Calculated properties

Task: estimate the r2SCAN meta-GGA result for Li2AgZnF8 (Cmmm).
Answer: interband ε2 (3 eV) 2.3 and interband ε2 (5 eV) 0.98

Task: estimate the r2SCAN meta-GGA result for tetragonal La2Pd4Zn3Sn (P-4m2).
Answer: interband ε2 (0.5 eV) 71, interband ε2 (0.75 eV) 48, interband ε2 (1 eV) 46, interband ε2 (1.25 eV) 28, interband ε2 (1.5 eV) 21 and interband ε2 (2 eV) 14